DFT results

(0001) surface of β-Si3N4 terminated by NH2 (6.0 nm⁻²) and NH (6.0 nm⁻²), etch step (*N)2SnF2 + HCl(g) → (*N)SnClF2 + *NH (HCl breaking the Sn-N back bond; once the site has reacted with 1 HF; Sn in place of the reacting Si atom; the site also has a dative bond to *NH2), 1.50 nm² surface cell by RPBE//r²SCAN+rVV10 (remark: not checked against measurements; a lower adsorbed state, with the proton already passed, may exist; a proton is already shared or passed in the adsorbed state) → reactant adsorption energy (negative if bound) -0.55 eV